When Zn4La3Sr (#123) is calculated with DFT (r2SCAN), the width of the hyperbolic region is 0.00 eV and the ⟨ε2^inter⟩ (800–2500 nm) is 34. We ran DFT (r2SCAN) on In2Mg4Y (#136) (remark: elastically unstable) and found that its density is 4.10 g/cm³.